First-principles data

| Formula | System | Functional | Remark | O 1s chemical shift in binding energy, referenced to the average of all O sites in the defect-free film [eV] |
|---|---|---|---|---|
| InGaZnO₄ in a low-density amorphous state at 5.53 g/cm³ | O atom (of a hydroxyl; neighbours Zn at 2.05 Å (which has 4 O), In at 2.16 Å (6 O), In at 2.57 Å (6 O); H at 0.968 Å; 0.97 Å from the defect) at interstitial H (charge +1; as a hydroxyl; nearest metals Zn at 2.4 Å, In at 2.6 Å, In at 2.7 Å, Ga at 2.9 Å and In at 3.4 Å) | HSE06 ΔSCF on r2SCAN geometries | a learned potential made the glass; includes a lasting rearrangement of the glass; without the cell's charged background, about 0.2 eV higher per unit of positive charge | 1.07 |